Computed values

compound; space group; system; theory; result
InCu7O4; No. 10; -1.5% strain applied along the [001] axis; GGA-PBE; "lattice constant a 4.462 Å; lattice constant b 5.969 Å; lattice constant c 6.731 Å; density 5.856 g/cm³; mean distance to the nearest neighbour 1.917 Å; shortest distance from In to its first shell of neighbours 2.473 Å"
ordered Cd0.2Zn0.8S; No. 119; -; Stillinger-Weber (force field); bulk modulus 75 GPa